DFT results

| Compound | Symmetry | Theory | Remark | Formation enthalpy [eV atom⁻¹] |
|---|---|---|---|---|
| Cu2 Mg3 Pt3 | Immm, #71 | PET-OMat-S (machine-learned potential) | - | -0.57 |
| Mo1 Nb1 Se4 | Pm, #6 | DFT-r2SCAN | doubtful: it includes the strain energy of another functional's geometry | -0.85 |
| Ca3AsClBr2 | P4/mmm | DFT-r2SCAN | - | -2.18 |
| Ag1 Cl7 In2 | R-3m, #166 | DFT-r2SCAN | - | -0.91 |
| Pt5Au | P4/mmm | revTPSS | doubtful: it includes the strain energy of another functional's geometry | 0.03 |
| Cd1 Hg4 Pb1 Te8 Zn2 | Cm, #8 | PBEsol+D3(BJ) | doubtful: it includes the strain energy of another functional's geometry | -0.06 |
| Rb2SnSe2O8 | R-3m | DFT-PBEsol | - | -1.23 |
| Ga5 Ir2 | C2/c, #15 | DFT-r2SCAN | - | -0.43 |